Simulation summary

formula	symmetry	case	functional	longitudinal modulus used as AMSET input [GPa]
thiogallate-type Al2CdSe4	-	-	strained cells' stresses (r2SCAN+rVV10)	69
ordered Hg0.4Cd0.4Zn0.2Te	I-4m2, tetragonal	-	strained cells' stresses (r2SCAN+rVV10)	65
alpha-GeSe	-	temperature: 300, bands: hse06, carriers: holes, doping: 19	strained cells' stresses (r2SCAN+D4)	52
CdGeAsP	I212121, orthorhombic	-	strained cells' stresses (r2SCAN)	114